Calculated properties

- the reaction C2H5* → CH3CH* + H* on Al/Ru-terminated RuAl(110): optB88-vdW//rev-vdW-DF2 (remark: the same calculation in rev-vdW-DF2 missed its lab check) activation energy (E_a) relative to the adsorbed reactant state 0.25 eV
- I transfer from adsorbed SiICH3 to the Si/Ti-terminated C54-TiSi2(131) surface (unit cell with a < b < c) to give SiCH3* and I*: rev-vdW-DF2 (remark: this method missed its lab check) activation energy (E_a) relative to the adsorbed reactant state 0.06 eV
- the reaction CH3OH* → CH3O* + H* on Ru(10-15) precovered with 1.2 dmbd per nm², 1.69 nm² cell, dmbd: 2,3-dimethylbutadiene: rev-vdW-DF2 (remark: this method missed its lab check on clean surfaces' barriers) activation energy (E_a) relative to the adsorbed reactant state 0.42 eV, reverse activation energy relative to the separately adsorbed products 1.38 eV
- the reaction SiH2I* → SiHI* + H* on Co/Si-terminated CoSi2(110): rev-vdW-DF2 (remark: this method missed its lab check) activation energy (E_a) relative to the adsorbed reactant state 0.14 eV
- reaction AlH(acac)* → Al(acac)* + H* on Al-terminated Ni2Al3(10-11), acac: acetylacetonate: r2SCAN+rVV10//rev-vdW-DF2 (remark: the same calculation in rev-vdW-DF2 missed its lab check; an earlier saddle may be higher) activation energy (E_a) relative to the adsorbed reactant state 0.75 eV
- transfer of one hydrogen atom from CH2* to the surface, leaving CH*, on RhAl(110) (Al/Rh-terminated, 5.9 preadsorbed Al(CH3)/nm²), 1.01 nm² surface supercell: r2SCAN+rVV10//rev-vdW-DF2 (remark: the same calculation in rev-vdW-DF2 missed its lab check on clean surfaces' barriers; the surface itself rearranges; only an estimate, as no saddle converged) activation energy (E_a) relative to the adsorbed reactant state 1.68 eV, change in transition-state energy from the clean surface, with both energies relative to the gas 1.67 eV
- reaction HCHO* → HCO* + H* on Rh(111) precovered with 1.3 hfac per nm², 1.57 nm² cell, hfac: hexafluoroacetylacetonate: rev-vdW-DF2 (remark: this method missed its lab check on clean surfaces' barriers) activation energy (E_a) relative to the adsorbed reactant state 0.14 eV, reverse activation energy relative to the separately adsorbed products 0.61 eV
- TaCl* → Ta* + Cl* elementary step on the (110) facet of Al3Ta (Al termination, 8.6 C/nm² precoverage), 1.4 nm² surface supercell: rev-vdW-DF2 (remark: this method missed its lab check on clean surfaces' barriers; the surface itself rearranges; the layer has a lower arrangement that the search missed; the saddle has no imaginary mode on a rigid slab; may include a further rebuilding of the surface) activation energy (E_a) relative to the adsorbed reactant state 0.94 eV
- SiH(CH3)3* → Si(CH3)3* + H* on Mo(110) precovered with 5.3 Br/nm², 1.12 nm² surface supercell: optB88-vdW//rev-vdW-DF2 (remark: the same calculation in rev-vdW-DF2 missed its lab check on clean surfaces' barriers; the layer rearranges into a higher form than its reference, and a lower one may exist) activation energy (E_a) relative to the adsorbed reactant state 0.26 eV
- the reaction SiH3Cl* → SiH3* + Cl* on Ru/Si-terminated CsCl-type RuSi(110) precovered with 6.2 CO per nm², 0.97 nm² cell: RPBE//rev-vdW-DF2 (remark: it may split as it lands; the reactant is unbound in this method, so this means little) activation energy (E_a) relative to the adsorbed reactant state 0.91 eV
- the reaction AlH3(N(CH3)3)* → AlH2(N(CH3)3)* + H* on Al-terminated γ-TiAl(110) precovered with 8.8 CH3 per nm², 1.37 nm² cell: rev-vdW-DF2 (remark: this method missed its lab check on clean surfaces' barriers; the surface itself rearranges; the layer rearranges into a lower form than its reference; it may split as it lands; counts from the reactant's rearranged layer; the search may have missed a lower arrangement of the layer; may include a further rebuilding of the surface; the layer is metastable) activation energy (E_a) relative to the adsorbed reactant state 0.78 eV
- reaction MoH2Cp2* → MoH2(cyclo[CCHCHCHCH])(Cp)* + H* on Si-terminated tetragonal MoSi2(112) precovered with 6.1 Cl per nm², 1.65 nm² surface supercell: optB88-vdW//rev-vdW-DF2 (remark: the same calculation in rev-vdW-DF2 missed its lab check on clean surfaces' barriers; the surface itself rearranges; includes a transfer of charge that depends on the cell, and is probably overstated; the layer rearranges into a higher form than its reference, and a lower one may exist; the search may have missed a lower arrangement of the layer; may include a further rebuilding of the surface) activation energy (E_a) relative to the adsorbed reactant state 1.95 eV
- H loss from adsorbed CH2CHCH2 to give CH2CHCH* and H* on Al/Ir-terminated IrAl(110) with 3.9 atoms/nm² of predeposited Al, 1.02 nm² surface supercell: r2SCAN+rVV10//rev-vdW-DF2 (remark: the same calculation in rev-vdW-DF2 missed its lab check on clean surfaces' barriers; the barrier may be too high, as the path starts above the reactants' lowest state) activation energy (E_a) relative to the adsorbed reactant state 1.14 eV, reverse activation energy relative to the separately adsorbed products 1.42 eV, change in transition-state energy from the clean surface, with both energies relative to the gas -0.27 eV
- reaction Al(hfac)I* → AlI* + hfac* on Al/Cu-terminated η2-CuAl(001) (axes b < c < a), hfac: hexafluoroacetylacetonate: RPBE//rev-vdW-DF2 (remark: the barrier may be too low, as DFT didn't follow the whole path) activation energy (E_a) relative to the adsorbed reactant state 1.34 eV
- reaction Ni(PF3)4* → Ni(PF3)3* + PF3* on Al/Ni-terminated NiAl(110) precovered with 2.4 CH3 per nm², 1.64 nm² surface supercell: r2SCAN+rVV10//rev-vdW-DF2 (remark: the same calculation in rev-vdW-DF2 missed its lab check on clean surfaces' barriers) activation energy (E_a) relative to the adsorbed reactant state 1.47 eV, transition-state energy relative to the gas-phase reactant 0.83 eV, change in transition-state energy from the clean surface, with both energies relative to the gas -0.18 eV
- reaction H2* → 2 H* on Al/Co-terminated CoAl(110) precovered with 14.3 Al per nm², 0.91 nm² surface supercell: r2SCAN+rVV10//rev-vdW-DF2 (remark: the same calculation in rev-vdW-DF2 missed its lab check on clean surfaces' barriers; an adsorbed state may be short-lived; the slab's lower magnetic state isn't used) activation energy (E_a) relative to the adsorbed reactant state 0.63 eV
- the reaction Ni(EtCp)2* → Ni(cyclo[C(CHCH3)CHCHCHCH])(EtCp)* + H* on Ni/Si-terminated NiSi(111) precovered with 2.6 Si per nm², 1.54 nm² cell: RPBE//rev-vdW-DF2 activation energy (E_a) relative to the adsorbed reactant state 0.88 eV, transition-state energy relative to the gas-phase reactant 0.54 eV
- reaction Hf(N(CH3)2)2(NH3)(Cp)* → Hf(HN(CH3)2)(N(CH3)2)(NH2)(Cp)* on Hf/N-terminated HfN(100): optB88-vdW//rev-vdW-DF2 (remark: the same calculation in rev-vdW-DF2 missed its lab check; a much lower path may exist; further bonds break past the saddle) activation energy (E_a) relative to the adsorbed reactant state 1.33 eV
- reaction Hf(CH3)(Cp)* → Hf(CH3)* + (Cp)* on Si-terminated HfSi(210) (axes b < c < a): RPBE//rev-vdW-DF2 (remark: the saddle has no imaginary mode on a rigid slab; the barrier may be too low, as DFT didn't follow the whole path; a much lower path may exist; DFT didn't follow the whole path) activation energy (E_a) relative to the adsorbed reactant state 2.43 eV
- reaction SiH3CH3* → CH3* + SiH3* on Si-terminated PtSi(011) (axes b < a < c) precovered with 3.8 CH3 per nm², 1.58 nm² surface supercell: rev-vdW-DF2 (remark: this method missed its lab check on clean surfaces' barriers) activation energy (E_a) relative to the adsorbed reactant state 1.30 eV, reverse activation energy relative to the separately adsorbed products 2.55 eV, transition-state energy relative to the gas-phase reactant 0.98 eV
- reaction Cu(P(CH3)3)(acac)* → Cu(P(CH3)3)* + acac* on Al-terminated θ-CuAl2(001) precovered with 8.2 O per nm², 1.83 nm² cell, acac: acetylacetonate: rev-vdW-DF2 (remark: this method missed its lab check on clean surfaces' barriers; the surface itself rearranges; the layer rearranges into a lower form than its reference; it may split as it lands; the layer has a lower arrangement that the search missed; the saddle has no imaginary mode on a rigid slab; counts from the reactant's rearranged layer; the search may have missed a lower arrangement of the layer; the saddle is mainly another motion than the bond's breaking) activation energy (E_a) relative to the adsorbed reactant state 0.09 eV
- CH2CCH2O* dissociation to CH2CCH2* + O* at the (0001) surface of cobalt: rev-vdW-DF2 (remark: this method missed its lab check) activation energy (E_a) relative to the adsorbed reactant state 0.40 eV
- the reaction N2H4* → 2 NH2* on Ir(211) precovered with 1.6 acac per nm², 1.82 nm² cell, acac: acetylacetonate: optB88-vdW//rev-vdW-DF2 (remark: the same calculation in rev-vdW-DF2 missed its lab check on clean surfaces' barriers; the layer rearranges into a higher form than its reference, and a lower one may exist; the layer has a lower arrangement that the search missed; the search may have missed a lower arrangement of the layer) activation energy (E_a) relative to the adsorbed reactant state 0.28 eV
- reaction PtO(Cp)* → PtO* + (Cp)* on Pt(111): rev-vdW-DF2 (remark: this method missed its lab check; an adsorbate's ring lies on the surface, and has nearly left its metal) activation energy (E_a) relative to the adsorbed reactant state 0.68 eV